Simulation summary

* reaction HCl* → Cl* + H* on Ni/Si-terminated NiSi(111) precovered with 2.6 Si per nm², 1.16 nm² cell: optB88-vdW//rev-vdW-DF2 (remark: not checked against measurements) ΔrE for separately adsorbed species -1.35 eV
* clean (0001) surface of ruthenium, reaction Ru(EtCp)(dmpd) → C14H19Ru* + H* (by C-H scission; Ru(EtCp)(dmpd) = (2,4-dimethylpentadienyl)(ethylcyclopentadienyl)ruthenium) at a full inhibitor layer of pyridine (bound by pyridine → pyridine*; 2.5 per nm²), less one molecule per cell,, 1.57 nm² cell: optB88-vdW//r2SCAN+rVV10 (remark: not checked against measurements) ΔE_rxn (separated reactants → adsorbed products) -1.51 eV